Calculated properties

compound	space group	system	theory	calculated E_gap [eV]	experiment
C40 VSi2	P6222	+2% biaxial strain in the (11-20) plane, other dimensions held	DFT-HSE06	0.0	unstrained VSi2 (P6222): band gap = 0 eV (a metal, no gap)
triclinic CuSc3O6	P-1, #2	(010)-plane biaxial strain: +3%	r2SCAN+D3(BJ)-ATM	0.8	-